DFT results

## parallel bilayer of CdI2-type PbCl2 on InSe in AbbA CaB stacking, stacking listed bottom to top, anions in uppercase, layers strained to a common in-plane lattice constant
HSE06-D3(BJ) on r2SCAN+rVV10 geometries results
remark: not checked against measurements
electrostatic potential step (vacuum above minus below): 25.2 mV

## the gas-phase reaction ZnMeEt → ZnEt + Me
a collision-limit estimate on ωB97M(2)//PBE0-D3(BJ) results
remark: not checked against measurements
log10 of an upper bound on the high-pressure rate constant in s⁻¹ (200 °C): -16.4
log10 of an upper bound on the high-pressure rate constant in s⁻¹ (300 °C): -10.4
log10 of an upper bound on the high-pressure rate constant in s⁻¹ (400 °C): -6.2

## indium gallium zinc oxide (InGaZnO4) (P2/m), Hf–O complex (Hf(In)–O(i)), Ga and Zn ordered in rows, charge +2, spin 1/2, on the In site with 6 O at a mean 2.19 Å, about Cs symmetry, nucleus: In with 6 O at 2.09 to 2.27 Å, 2.98 Å from the atom with the most spin, mean of 2 alike
PBEsol on HSE06 geometries results
quadrupole coupling eQVzz/h of ¹¹⁵In: 172 MHz
net spin on the atom (in its Voronoi cell): 0.008 electrons

## α-PbO2-type TiO2 with 1 N and 1 F both substituting for O per 8 formula units, stress-free P1 structure, lowest-energy arrangement identified
r2SCAN+rVV10 results
remark: not checked against measurements; the α-PbO2-type cell's phonons weren't tested
mean bond length of Ti: 1.943 Å
effective coordination number of Ti: 5.5

## Nb(NMe2)5 adsorbed on hydroxylated α-Al2O3(0001), with 15.3 bridging OH per nm², coverage 0.73 per nm², intact
r2SCAN+rVV10 results
deformation energy of the surface: 0.00 eV
deformation energy of the adsorbate: 0.03 eV
interaction energy of the deformed adsorbate and surface: -0.91 eV
nonlocal dispersion term of the adsorption energy: -0.66 eV

## shorted metal/GaN/metal structure ((0001)-oriented wurtzite film, Ru(0001) electrodes), 8 cation planes thick, hcp Ru strained to fit the film, abrupt single-domain model
PBEsol on r2SCAN+rVV10 geometries results
remark: the same calculation in HSE06 missed its lab check; in GaN, electron barriers came out too high and hole barriers too low
electron barrier (interface that the polarization points away from): 0.72 eV
electron barrier (interface that the polarization points toward): 1.25 eV
hole barrier (interface that the polarization points away from): 1.17 eV
hole barrier (interface that the polarization points toward): 0.64 eV

## wurtzite AlN with Ti on 2.08% of the cation sites and C on 2.08% of the anion sites, stress-free, one quasi-random Al47TiCN47 cell
PBEsol results
remark: the same calculation in r2SCAN+rVV10 missed its lab check
optical permittivity perpendicular to c: 4.66
optical permittivity along c: 4.98

## the gas-phase dissociation RhCl(CO)2 → RhCl(CO) + CO
PBE0-D3(BJ)//ωB97X-D3(BJ) results
remark: not checked against measurements; a ground state's spin is unsure
bond dissociation energy at 0 K: 1.93 eV

## amorphous In-Ga-Zn oxide (In:Ga:Zn = 3:1:1), Ga atom (bonded to 5 O; 3.87 Å from the defect) at interstitial H (charge -1; as a hydroxyl; nearest metals In at 2.7 Å, In at 2.7 Å, In at 3.0 Å, In at 3.3 Å and In at 3.5 Å)
r2SCAN results
remark: not checked against measurements; a learned potential made the glass; it may ionize in a larger cell; metals trap two of the electrons, and in HSE06 such forms are almost never as stable as charge +1; without the cell's charged background, about 0.2 eV higher per unit of positive charge; with the core hole its sign may differ
initial-state Ga 1s binding-energy shift (relative to its element's mean in the defect-free film): -0.26 eV
initial-state Ga 1s binding-energy shift (relative to the same atom without the defect): -0.03 eV

## SiMe3(OEt) adsorbed on Mo(110), with half a layer of O in threefold hollows (2×1), coverage 0.89 per nm², intact
r2SCAN+rVV10 results
remark: at best metastable, as a reacted form is lower in r2SCAN+rVV10
shortest bond from adsorbate H to surface Mo: 2.25 Å
largest change in Si-O bond length on adsorption: 0.047 Å
largest change in C-O bond length on adsorption: 0.016 Å
largest change in Si-C bond length on adsorption: -0.012 Å

## diamond cubic Si (Fd-3m), Sb on Si's site next to a vacancy of Si, net spin 0 μB at charge +1 and 1 μB at charge 0
HSE06 results
remark: the spin is unsure; other motions may carry the capture; such barriers missed their lab check, and real ones can be far lower
Marcus capture barrier (electron capture at charge +1): 1.34 eV

## La3In4Ge (lanthanum indium germanide) (I4/mcm), structure optimized with r2SCAN
PBEsol + Boltzmann transport with a constant mean free path results
remark: the same calculation in r2SCAN missed its lab check; the mean Hall coefficient's sign depends on the scattering that is assumed
ordinary weak-field Hall coefficient at 295 K (negative if electron-like) (field along a): -2.06 ×10⁻¹⁰ m³/C
ordinary weak-field Hall coefficient at 295 K (negative if electron-like) (field along c): 7.24 ×10⁻¹⁰ m³/C
ordinary weak-field Hall coefficient at 295 K (negative if electron-like) (averaged over directions): 1.04 ×10⁻¹⁰ m³/C

## iridium (Ir) (Fm-3m), [100] tensile test under a steady hydrostatic tensile preload of 2 GPa, otherwise free to deform, stress and strain zeroed after preloading
r2SCAN results
remark: past the first instability in r2SCAN
transverse strain (along [010], at 12.5% tensile strain): -2.8 %
transverse strain (along [010], at 15% tensile strain): -3.2 %
transverse strain (along [010], at 17.5% tensile strain): -3.8 %
transverse strain (along [010], at 20% tensile strain): -4.2 %
transverse strain (along [010], at 22.5% tensile strain): -4.7 %
transverse strain (along [010], at 25% tensile strain): -5.1 %

## unsupported slab model of β-Ga2O3(-201) built from 6 cation layers of the C2/m crystal, indexing cell 12.2 × 3.0 × 5.8 Å, surface cell 2×1, HF coverage per face: 2 per 45 Å²
r2SCAN+rVV10 results
remark: not checked against measurements
surface stress along the cell's 6.08 Å edge (positive if tensile): 3.74 N/m
surface stress perpendicular to the cell's 6.08 Å edge (positive if tensile): 0.36 N/m
magnitude of the shear surface stress along the cell's 6.08 Å edge: 0.01 N/m

## bare Cu(111) vs. a-SiO2 (4.1 OH/nm²), initial uptake of (cyclopentadienyl)tris(dimethylamido)hafnium after the inhibitor butyl(dimethylamino)dimethylsilane (100 Pa; a full layer wherever it stays), precursor gas at 10 Pa
transition-state theory on rev-vdW-DF2//r2SCAN+rVV10 (no better than guessing on published processes) results
remark: this method missed its lab check on sticking probabilities; first steps on ideal surfaces, not a film's selectivity; one patch of a glass that a learned potential made; the slab has a lower form; this approach missed its lab check on selectivity; uptake on Cu(111) is rough; uptake on SiO2 is rough
log10 of the uptake rate on Cu(111) over that on SiO2 (150 °C): 12.5
log10 of the uptake rate on Cu(111) over that on SiO2 (250 °C): 10.4
log10 of the uptake rate on Cu(111) over that on SiO2 (350 °C): 8.9

## Sc5Re2C7 (scandium rhenium carbide) (Cmmm), after r2SCAN structural relaxation, unit cell with c < a < b
r2SCAN results
ballistic conductance per area (across the (001) plane): 0.266 ×10¹⁵ S/m²
ballistic conductance per area (across the (100) plane): 0.362 ×10¹⁵ S/m²
ballistic conductance per area (across the (010) plane): 0.0873 ×10¹⁵ S/m²
ballistic conductance per area (across the (110) plane): 0.319 ×10¹⁵ S/m²
ballistic conductance per area (across the (101) plane): 0.297 ×10¹⁵ S/m²
ballistic conductance per area (across the (011) plane): 0.262 ×10¹⁵ S/m²